Computed values

We ran HSE06 on a chromium substitutional in Si (charge -1, spin 3/2, about C3v symmetry, nucleus: Si with 4 Si at 2.32 to 2.36 Å, 3.8 Å from the atom with the most spin, mean of 3 alike) (remark: the isotropic part lacks core polarization) and found that its ²⁹Si Fermi contact term is -2.87 MHz and its A_dip(²⁹Si) (A∥ = A_iso + 2A_dip) is 0.25 MHz.